Calculated properties

optPBE-vdW run on MnCo2Sn (space group Fm-3m) finished: density of states within about 0.4 eV of the Fermi energy = 0.423 states/eV per atom, largest on-site spin moment = 3.122 μB; vs experiment: ordered moment = 3.6 μB (L2_1, for Mn)
DFT (r2SCAN) run on SnZnO2 (space group Pm) finished: computed largest energy gap near the Fermi level = 1.467 eV, computed gap between the highest occupied and lowest unoccupied levels = 1.467 eV
DFT (r2SCAN) run on Mn5Si3-type Y5Si3, Pb-for-Y substitution (8-fold site), 1 of 30 replaced finished: density of states within about 0.4 eV of the Fermi energy = 0.567 states/eV per atom
rVV10 run on Bi2Sb4Se3Te6 (space group Cm), nanosheet, 1 ML (remark: doubtful) finished: IP = 5.33 eV
HSEsol run on (11-20) V4InGaC2 surface (space group P-6m2), 4.4 Å thin film (remark: doubtful: it includes the strain energy of another functional's geometry) finished: surface energy γ = 2.41 J/m^2
DFT (r2SCAN) run on KCuHfS3 (space group Cmcm), neutral missing Cu atom, 36-atom host supercell finished: average outward movement of the atoms coordinating the defect site = -0.017 Å, maximum host-atom displacement Δr_max = 0.076 Å
r2SCAN+rVV10 run on Ni2AuCu (space group I-4m2), neutral missing Au atom, 32-atom host supercell finished: density of states within about 0.4 eV of the Fermi energy = 0.874 states/eV per atom, spin polarization near the Fermi level = -62.01 %, net magnetic moment of the simulation cell (spin only) = 10.09 μB, largest on-site spin moment = 0.774 μB
DFT (PBEsol) run on CsIF (space group I4/mmm) (remark: without LO-TO splitting) finished: highest Γ-point phonon frequency = 252 1/cm
r2SCAN+D3(BJ) run on W2Mo3S4Se6 (space group Cm), nanosheet, 1 ML finished: IP = 5.66 eV
r2SCAN+rVV10 run on Sc2CoAl3 (space group P6_3/mmc), neutral Co-on-Sc antisite defect, 36-atom host supercell (remark: doubtful) finished: net magnetic moment of the simulation cell (spin only) = 1.417 μB
HSE06+D3(BJ) run on Pt5Se8Te2 (space group P-1) finished: density of states within about 0.4 eV of the Fermi energy = 0.220 states/eV per atom
PET-OMat-S (machine-learned potential) run on BaCaNi4Ge2 (space group P-6m2), Pt substituting for Ni (6-fold site), 1 in 16 finished: substitution energy = -0.66 eV